Simulation summary

We ran DFT-PBEsol on TiNb3 in Immm (remark: without LO-TO splitting) and found that its highest Γ-point phonon frequency is 222 cm-1.

When Cd1 Cu1 La2 Si2 in P-6m2, no. 187 is calculated with DFT-HSE06 (remark: without LO-TO splitting), the highest Γ-point phonon frequency is 325 cm-1.

When Al3 C1 La2 in Imm2, no. 44 is calculated with DFT-PBEsol, the lowest zone-center optical phonon frequency (negative if imaginary) is -104.7 cm-1.

When SrMg2Ti2O7 in Imm2 (-3% uniaxial strain along [100]) is calculated with rigid-ion Morse (force field) (remark: doubtful), the atomic volume is 11.2 A^3/atom.

When CoPdNi4 in Cmmm is calculated with DFT-r2SCAN, the average DOS within approximately ±0.2 eV of the Fermi level is 1.052 states/eV per atom, the spin polarization near EF is -71.45 % and the maximum spin magnetic moment on a single atom is 2.104 μ_B.

When Ca1 Cu1 Ru1 Si2 in I-4m2, no. 119 is calculated with DFT-r2SCAN (remark: doubtful; without LO-TO splitting), the highest Γ-point phonon frequency is 366 cm-1.

We ran optB88-vdW on Co2 Ir3 Ti3 in P-62m, no. 189 and found that its average DOS within approximately ±0.2 eV of the Fermi level is 0.892 states/eV per atom.

We ran DFT-r2SCAN on Ag1 Li2 P1 S4 in I-42m, no. 121 and found that its lowest zone-center optical phonon frequency (negative if imaginary) is 52.32 cm-1, its mean electronic dielectric constant ε∞ is 4.870, its orientationally averaged refractive index in the long-wavelength limit is 2.207 and its double refraction (ne − no) is -0.182.